Computed values

Task: estimate the LAK result for GeSSe (P3m1) (remark: doubtful: it includes the strain energy of another functional's geometry).
Answer: formation energy -0.10 eV atom⁻¹

Q: What does DFT-LDA give for Ba1 Cu1 Hf1 O4 (I4mm) (remark: doubtful: it includes the strain energy of another functional's geometry)?
A: The formation energy is -2.71 eV atom⁻¹.

Task: estimate the DFT (PBE) result for cubic perovskite BaRuO3 (Pm-3m).
Answer: formation energy -1.74 eV atom⁻¹

Q: What does rev-vdW-DF2 give for Mo1 Se1 Te1 (P3m1) (P3m1 atomic arrangement with 14% mixed pairs)?
A: The formation energy is -0.42 eV atom⁻¹.